Compound  Case  Functional  Remark  Carbon 1s ionisation energy referred to the adsorbate-free surface's vacuum level after calibration against a single measured line [eV]
α-cristobalite SiO2(101) slab with single (Q3) silanols at a coverage of 4.9 nm⁻²  C atom (in C16H41HfN4; bonded to 3 H and C; 3.0 Å above the adsorbate-free surface's top heavy atom; one of 7 alike) of reacted Hf(NEt2)4 (turned into C16H41HfN4 (with H from the slab, on O)), at a coverage of 0.61/nm²  PBEsol ΔSCF on r2SCAN+rVV10 geometries  its lab check passed, but had no case like this; other products may be lower  289.76